Calculated properties

When RbN3 (#166) is calculated with LDA, the softest optical mode frequency at q = 0 (negative if unstable) is 139.0 1/cm.
When AgCuNiSn (Pmmm) is calculated with PET-OMat-S (machine-learned potential), the softest optical mode frequency at q = 0 (negative if unstable) is 48.76 1/cm.
We ran PET-OMat-S (machine-learned potential) on CaPd4In2Sn (#166) and found that its softest optical mode frequency at q = 0 (negative if unstable) is 26.17 1/cm.
We ran PET-OMat-S (machine-learned potential) on Pb3Ge7 (#119) and found that its softest optical mode frequency at q = 0 (negative if unstable) is -38.55 1/cm.
We ran MACE-MPA-0 (machine-learned potential) on Hf3Fe4Ga (#166) and found that its softest optical mode frequency at q = 0 (negative if unstable) is 99.53 1/cm.
When SrCrFeP2 (#119) is calculated with PET-OMat-S (machine-learned potential), the softest optical mode frequency at q = 0 (negative if unstable) is 112.0 1/cm.
We ran LDA on GaCdBi2 (#225) and found that its softest optical mode frequency at q = 0 (negative if unstable) is 64.34 1/cm.
We ran PBEsol on LuAu2 (#191) and found that its softest optical mode frequency at q = 0 (negative if unstable) is 49.97 1/cm.